Calculated properties

[DFT-PBEsol] migration of Sn atoms through the bulk ruthenium lattice (remark: the same calculation in r2SCAN missed its lab check): migration energy of the Sn–vacancy pair on Ru sites = 2.62 eV
[PBEsol ΔSCF on r2SCAN+rVV10 geometries] bare TiN (100) substrate, C atom (in C4H10N; bonded to 2 H, N and C; one of 2 alike) of the adsorbed product of the step Ta(NtBu)(NEt2)3 → Ta(NtBu)(NEt2)2* + NEt2*, 0.86 nm⁻² coverage (remark: its lab check passed, but had no case like this; the product may have lower forms; the hole is probably overscreened in this small cell): C 1s BE (vs. EF, one-point calibration to experiment) = 286.24 eV
[DFT-r2SCAN] interstitial H in amorphous In2O3 (in cells of 150 atoms), q = +1, hydroxyl site: O coordinated by In (2.17 Å), In (2.32 Å), In (2.35 Å), next O 2.11 Å away from H (remark: a learned potential made the glass; this method's wavenumbers just missed their lab check): harmonic O–H bond-stretching wavenumber = 3658 cm^-1, d_O-H = 0.968 Å, Bader charge of H = 0.57 e
[HSE06 ΔSCF on r2SCAN+rVV10 geometries] α-cristobalite SiO2(101) with 4.9 OCH3 per nm², C atom (in CH3; bonded to 3 H, and to C of the surface) of reacted GaMe3 (split into C2H6Ga (on O) and C2H6 (with CH3 from the slab, with no bond to the surface)), coverage 0.61 per nm² (remark: its lab check passed, but had no case like this; other products may be lower): C 1s binding energy (referenced to the vacuum level of the adsorbate-free surface, calibrated to one measured line) = 289.38 eV
[DFT-HSE06] OZn, Mg_Zn–Ag_Zn pair, charge +1, spin 1, about C1 symmetry, nucleus: Zn with 4 O at 1.95 to 2.02 Å, 3.41 Å from the atom with the most spin (remark: the isotropic part lacks core polarization): a_iso(⁶⁷Zn) = -5.80 MHz, ⁶⁷Zn dipolar hyperfine coupling T (A∥ = a_iso + 2T) = -0.62 MHz
[RPBE on r2SCAN+rVV10 geometries] (001)-oriented polar orthorhombic HfO2 (space group Pca2_1) between short-circuited (110)-oriented molybdenum electrodes, 8 cation planes thick, bcc Mo strained to fit the film, abrupt single-domain model, polarization counted from cubic fluorite, with 1/2 H added for each outermost cation at its top interface, polarized toward the top interface (remark: not checked against measurements): shift in the top-electrode electron injection barrier, referenced to the stoichiometric interface = -0.11 eV
[r2SCAN+rVV10//rev-vdW-DF2] reaction Ni(dmap)2* → Ni(dmap)* + dmap* on Al/Ni-terminated NiAl(110) precovered with 1.2 dmap per nm², 1.64 nm² cell, dmap: 1-dimethylamino-2-propoxide (remark: the same calculation in rev-vdW-DF2 missed its lab check on clean surfaces' barriers; the layer has a lower arrangement that the search missed; the search may have missed a lower arrangement of the layer; DFT didn't follow the whole path): transition-state energy relative to the adsorbed reactant = 0.12 eV
[DD-PBE0 on HSE06 geometries] β-Ga2O3 (space group #12), Fe_Ga–Ca_Ga pair, charge -1, spin 5/2, on the Ga site with 6 O at a mean 2.00 Å and the Ga site with 6 O at a mean 2.00 Å, about C1 symmetry, nucleus: Ca with 6 O at 2.16 to 2.31 Å, part of the defect, 3.08 Å from the atom with the most spin (remark: the isotropic part lacks core polarization): ⁴³Ca Fermi-contact hyperfine constant = -0.40 MHz, anisotropic ⁴³Ca hyperfine constant b (A∥ = a + 2b) = -0.17 MHz
[ωB97M-V/C-PCM//B3LYP-D4] HF2⁻-mediated Zr–O bond breaking with NH4⁺ participation in the ZrO2 model compound Zr(OH)3-OZr(OH)3 in water, pathway with the new ligand coordinating to the metal first, 3 additional explicit waters, preformed etchant complex at 1 mol/L (remark: this method missed its lab check; the metal has fewer neighbors than in many solids, so may react far more easily than its film; the metal may hold too few waters; ωB97M-V's barriers on metals are below measured ones; forms with a further bridge, which can be much lower, were left out): Gibbs energy of activation at 25 °C taken as the largest increase from the reactants or any preceding minimum = 63.1 kJ mol⁻¹, log10 k (Eyring, per bond, k in s⁻¹, 25 °C, 1 M preassociated etchant) = 1.7
[DFT-HSE06] vacant N site near the interface of SiO2 on both polar faces of GaN, 5.9 Å into GaN from interface 2, N-face GaN (000-1) / SiO2, 4-fold Ga coordination (remark: one site in one model; a metastable level; this method missed its lab check): trap energy ET − Ev in GaN band-edge reference, vertical transition +2 → +1 = 1.39 eV, Franck-Condon relaxation energy in charge state +1 after the vertical transition from +2 = 0.93 eV, trap energy ET − Ev in GaN band-edge reference, vertical transition +1 → +2 = -0.30 eV, Franck-Condon relaxation energy in charge state +2 after the vertical transition from +1 = 0.75 eV, ΔQ = (Σ mi ΔR_i²)^½ between charge states +2 and +1 = 3.8 amu^½ Å
[ωB97M-V//ωB97X-D3(BJ)] vapor-phase abstraction reaction of Al(C2H5)3 with hydrogen atoms producing Al(CH3CH)(C2H5)2 and H2: ratio of the Eckart tunneling-corrected to the uncorrected rate constant for the highest TS at 100 °C = 3, ratio of the Eckart tunneling-corrected to the uncorrected rate constant for the highest TS at 200 °C = 2, ratio of the Eckart tunneling-corrected to the uncorrected rate constant for the highest TS at 300 °C = 1.6, ratio of the Eckart tunneling-corrected to the uncorrected rate constant for the highest TS at 400 °C = 1.4
[DFT-r2SCAN] amorphous GaZnO_x (Ga/Zn = 1/2), 9 O atoms (those within 4 Å of the defect) at interstitial H (charge -1; as H on metal; nearest metals Ga at 1.6 Å, Zn at 1.7 Å, Zn at 2.8 Å, Ga at 3.1 Å and Zn at 3.4 Å) (remark: not checked against measurements; a learned potential made the glass; usually not the lowest form at this charge; includes a lasting rearrangement of the glass; without the cell's charged background, about 0.2 eV higher per unit of positive charge): average initial-state O 1s core-level binding energy shift relative to the same atoms in the defect-free structure = -0.20 eV